ring-C5 adsorbed on Ru(0001), ring-C5: a ring of bare carbon atoms / rev-vdW-DF2 / closest C(ads)–Ru(surf) contact: 2.09 angstrom / d_max(C-C) within the adsorbate: 1.51 angstrom